Crystal  Case  Method  Remark  Result
three-step thermal ALD of Ru on Ru(10$\bar{1}$1) with the pulse sequence Ru(acac)2(CO)$_{2}$–O$_{2}$–H$_{2}$  doses: 10 Pa for 2 s then 100 Pa for 10 s then 100 Pa for 10 s, with 5 s purges, acac: acetylacetonate  a mean-field microkinetic model on RPBE//rev-vdW-DF2 (worse than guessing on published processes)  this model missed its lab check; the precursor already loosens a ligand as it lands; the model has no sink for the precursor's carbon, so any that stays limits growth; saturation is unsure, as dense layers rebuild the surface; no growth of Ru; that may be false, as this functional puts deposition too far uphill  net growth per cycle (GPC) of Ru at 100 °C 0.023 atoms/nm²; net growth per cycle (GPC) of Ru at 200 °C 0.094 atoms/nm²
thermally driven ALD of RuSi (pulse order: RuH$_{2}$(PF$_{3}$)$_{4}$, SiH$_{3}$N(CH$_{3}$)$_{2}$) on the CsCl-type RuSi(110) surface terminated by ruthenium and silicon  doses: 10 Pa for 2 s then 100 Pa for 10 s, with 5 s purges  a mean-field microkinetic model on optB88-vdW//rev-vdW-DF2 (worse than guessing on published processes)  this model missed its lab check; growth from the precursor alone may be false; saturation is unsure, as dense layers rebuild the surface; unlimited, CVD-like growth from an endless supply of gas, off the film's composition, with solid C favoured; the precursor alone deposits more if its residues can form a compound  net growth per cycle (GPC) of Ru at 300 °C 0.19 atoms/nm²; net growth per cycle (GPC) of Si at 300 °C 0.29 atoms/nm²; net growth per cycle (GPC) of Ru at 400 °C 0.17 atoms/nm²; net growth per cycle (GPC) of Si at 400 °C 0.26 atoms/nm²